Fe2InO4 (R-3m): calculated and measured properties

Lattice constant a
- calculated, PBEsol: 3.368 Å
- measured: 3.339 Å ((1,1)-type)

Lattice constant c
- calculated, PBEsol: 25.29 Å
- measured: 26.08 Å ((1,1)-type)
- measured: 26.11 Å ((1,1)-type)
- measured: 26.2 Å ((1,1)-type)